Simulation summary

| Crystal | System | Theory | Remark | d(Al–Br) of the new bond in the product [Å] |
|---|---|---|---|---|
| amorphous Al2O3 with 7.2 OH per nm² | etch step *Al + *OH + HBr(g) → *Al-Br + H2O(g) (HBr turning OH into H2O), 1.11 nm² cell | r²SCAN+rVV10 | one patch of a glass that a learned potential made; other bonds change too; the surface is metastable, as it has a lower form | 2.31 |